Calculations on YAgTe2 [P-3m1] with LDA (remark: doubtful: the gap is so narrow that the bands may be crossed or inverted) yield a theoretical lowest direct band-gap energy E_dir of 0.705 eV. Calculations on La2AgCuSi2 [P-6m2] with MACE-MPA-0 (machine-learned potential) (remark: without LO-TO splitting) yield a highest optical phonon frequency at Γ of 262 cm-1. Calculations on VTa3Nb2C3 [P3m1] with PBEsol yield a B_0 of 249 GPa. Calculations on YTiPtPd [F-43m] with HSE06 yield a density of states N(E) averaged over approximately E_F ± 0.2 eV of 0.742 states/eV per atom and a mean carrier speed at the Fermi energy of 4.113 10⁵ m/s. Calculations on KBaSc2O6 [P4/mmm] with MACE-MPA-0 (machine-learned potential) yield a Voigt–Reuss–Hill shear modulus of 34.50 GPa, a polycrystalline Young's modulus (Hill) of 93.18 GPa, a ν_H of 0.350, a polycrystalline longitudinal elastic wave velocity v_l of 6.111 km/s, a polycrystalline shear wave velocity of 2.932 km/s and a Debye temperature (elastic) of 398.0 K. With HSE06, we obtain for ordered Cs0.5Rb1.5S [P-4m2] a theoretical lowest direct band-gap energy E_dir of 2.884 eV. With PBEsol, we obtain for TiSiC2 [P63mc] an enthalpy of formation of -0.11 eV atom⁻¹. Calculations on InAl3N3As [P3m1] with HSE06 (remark: doubtful: it includes the strain energy of another functional's geometry) yield an enthalpy of formation of -0.61 eV atom⁻¹. Calculations on In3GaSeS3 [Pm] (-1% biaxial strain in the (001) plane) with r2SCAN yield a lowest optical phonon frequency at Γ (imaginary shown as negative) of 44.45 cm-1. With PBEsol, we obtain for Ga2AlN3 [I-4m2] ((110) biaxial strain, ε = -2.25%) an E_strained − E_unstrained of 10.23 meV atom⁻¹ and an average in-plane stress (tensile positive) of -6.433 GPa. Calculations on Sc2BN3 [C2/m] with r2SCAN (remark: without LO-TO splitting) yield a highest optical phonon frequency at Γ of 1055 cm-1. Calculations on Sr2Zn2GeSn [P-6m2] with PET-OMat-S (machine-learned potential) yield a Voigt–Reuss–Hill shear modulus of 28.25 GPa, a polycrystalline Young's modulus (Hill) of 68.14 GPa, a C11 of 100.3 GPa, a C12 of 20.42 GPa, a C13 of 24.64 GPa and a C33 of 39.37 GPa. With PBEsol, we obtain for SrCa2N2 [P-3m1] a theoretical electronic band gap of 1.62 eV. With PET-OMat-S (machine-learned potential), we obtain for IrRh7 [Fm-3m] a lowest optical phonon frequency at Γ (imaginary shown as negative) of 113.7 cm-1. Calculations on MgSc2HfO6 [R3] with r2SCAN yield a Voigt–Reuss–Hill shear modulus of 85.28 GPa, a polycrystalline Young's modulus (Hill) of 220.1 GPa, a C11 of 315.2 GPa, a C12 of 145.8 GPa and a C13 of 103.7 GPa. Calculations on RuAu3 [Pm-3m] (keeping the RuPt3 lattice) with HISS+SOC yield a theoretical electronic band gap of 0.00 eV.